Computed values

## TaWCo6 (P4/mmm), -1.2% (001) biaxial strain
SevenNet-0 (machine-learned potential) results
mean atomic volume: 11.8 Å³/atom

## CuSiP2 (I-42d), -1.2% biaxial strain in the (001) plane
PET-OMat-S (machine-learned potential) results
energy difference ΔE with respect to the unstrained lattice: 1.502 meV/atom
⟨σ∥⟩ (tension positive): -1.054 GPa

## TaSbO5 (I4mm), at 8 GPa
HSE06@PBE results
theoretical band gap: 3.97 eV

## Bi2FeAlO6 (R-3), +2% biaxial strain in the (0001) plane
PBEsol results
remark: doubtful
conduction-band effective mass: 3.00 mₑ

## Cr2Cl3I3 (Amm2)
rev-vdW-DF2 results
mean atomic volume: 29.7 Å³/atom

## SnSeTe, sheet
PBEsol results
remark: doubtful
density of states N(E) averaged over approximately EF ± 0.2 eV: 0.162 states/eV per atom

## BiSbS3, 2D sheet
WC results
theoretical band gap: 0.76 eV

## PbGeSSe (R3m)
PBE results
harmonic mean of the directional hole effective masses: 0.205 mₑ